At the SG4 level, a neutral Au-on-Pt antisite (site 2 of 2) in Pt4AuZn10 (C2/m) (45-atom cell, from the pure elements) (remark: doubtful: it includes the strain energy of another functional's geometry) shows a defect formation energy of 0.54 eV.

At the optPBE-vdW level, a neutral tin vacancy in tetragonal Y₅SnSi₂ (I4/mcm, No. 140) (32-atom cell, from the pure elements) (remark: doubtful: it includes the strain energy of another functional's geometry) shows a defect formation energy of 3.81 eV.

At the GGA-PBEsol level, a neutral zirconium antisite on the hafnium site (13-fold site) in tetragonal Hf₃ZrRh₂ (P4/mmm, No. 123) (24-atom cell, from the pure elements) shows a defect formation energy of 0.03 eV.

According to HSE, a neutral oxygen vacancy (next to 3 Mn and 1 Ni) in inverse spinel nickel manganite (Imma, No. 74) (28-atom cell, from the pure elements) (remark: doubtful: it includes the strain energy of another functional's geometry) has a defect formation energy of 2.74 eV.